DFT results

Task: estimate the PBE0@PBE result for vacancy-ordered double perovskite rubidium hexabromostannate(111) surface (Fm-3m) (6.1 Å film).
Answer: ionization energy 7.63 eV

Task: estimate the DFT-PBEsol result for a Sn-for-Al substitution (site 2 of 2) in GaAl2P3 (P3m1) (1 in 8) (remark: doubtful).
Answer: net spin moment of the cell 0.000 μB and largest spin moment on one atom 0.000 μB

Task: estimate the HSE06@PBE result for an ultrathin sheet of GeBi2Te4 (remark: doubtful).
Answer: ionization energy 4.84 eV

Task: estimate the RPBE result for zinc silicon nitride(11-20) surface (P3m1) (6.2 Å film).
Answer: ionization energy 5.13 eV